{"formula": "α-Al2O3 (0001) (hydroxylated, bridging OH: 15.3 nm⁻²)", "case": "Cl atom (in Cl2Zr; bonded to Zr; accepting an H bond from O) of the adsorbed product of the step O-H* + O-ZrCl3* → (O)2ZrCl2* + HCl (earlier: ZrCl4 binds at O-H and loses Cl as HCl), coverage 0.73 per nm²", "xc": "PBEsol ΔSCF on r2SCAN+rVV10 geometries", "remark": "not checked against measurements; the product may have lower forms", "core-level Cl 2p3/2 binding-energy shift (relative to Cl bonded to Zr in gaseous ZrCl4) [eV]": -3.28}
{"formula": "reaction of HF with Ge(OH)3–OSiH3 (model compound for oxidized SiGe) that cleaves the Ge–O linkage in aqueous solution", "case": "3 further explicit waters, etchant at 1 mol/L, associative path", "xc": "LC-ωPBE-D3(BJ)/SMD//B3LYP-D4", "remark": "this method missed its lab check; the change with temperature is unreliable", "log10 of the Eyring rate per bond in s⁻¹ (80 °C, 1 mol/L of etchant)": 5.5}
{"formula": "monoclinic HfO2", "sg": "P21/c", "case": "Br on O's site, on the O site with 3 Hf neighbours at a mean 2.08 Å, net spin 0 μB at charge +5 and 1 μB at charge +4", "xc": "HSE06", "remark": "it has rearranged away from the named sites; one charge is never the lowest (negative U); an unsure charge correction; from an extrapolated curve; such barriers missed their lab check, and real ones can be far lower", "Marcus capture barrier (electron capture at charge +5) [eV]": 1.45}
{"formula": "the gas-phase dissociative electron attachment e⁻ + GaH2Ph → GaHPh⁻ + H", "xc": "ωB97M-V//ωB97X-D3(BJ)", "remark": "not checked against measurements", "thermochemical threshold energy at 0 K [eV]": 2.09}
{"formula": "non-crystalline In-Ga oxide of metal composition In:Ga = 1:2", "case": "O atom (bonded to 2 In and 2 Ga; 3.23 Å from the defect) at an O vacancy (charge 0; the missing O was bonded to 1 In and 3 Ga; nearest metals In at 1.8 Å, Ga at 1.9 Å, Ga at 2.3 Å, Ga at 2.3 Å and Ga at 3.2 Å)", "xc": "LAK on r2SCAN geometries", "remark": "such values missed their lab check; a learned potential made the glass", "quadrupole coupling C_Q of ¹⁷O [MHz]": -2.42}
{"formula": "the reaction COH* → OH* + C* on Ru(0001) precovered with 9.8 O per nm²", "case": "1.02 nm² cell", "xc": "optB88-vdW//rev-vdW-DF2", "remark": "the same calculation in rev-vdW-DF2 missed its lab check on clean surfaces' barriers; the barrier may be too high, as the path starts above the reactants' lowest state", "activation barrier from the adsorbed reactant [eV]": 2.22, "reverse activation barrier from the separately adsorbed products [eV]": 1.10, "energy of the transition state less that on the clean surface, both relative to the gas [eV]": 1.53}
{"formula": "the gas-phase dissociative electron attachment e⁻ + MeCpH → C5H5 (SMILES [C]1=CC=CC1) + CH3⁻", "case": "parent molecule: 1-methylcyclopentadiene", "xc": "PBE0-D3(BJ)//ωB97X-D3(BJ)", "remark": "not checked against measurements", "thermochemical threshold energy at 0 K [eV]": 4.61}
{"formula": "orthorhombic disilicon dinitride oxide (Si2N2O)", "sg": "Cmc21, no. 36", "case": "C–vacancy defect pair (CN–VN), charge -1, spin 1/2, about C1 symmetry, nucleus: N with 3 Si at 1.70 to 1.77 Å, 4.47 Å from the atom with the most spin", "xc": "r2SCAN on HSE06 geometries", "remark": "in a test radical the isotropic part was over 25% off the all-electron value", "isotropic ¹⁴N hyperfine coupling a [MHz]": 19.7, "axial ¹⁴N hyperfine coupling b (A∥ = a + 2b) [MHz]": 2.99}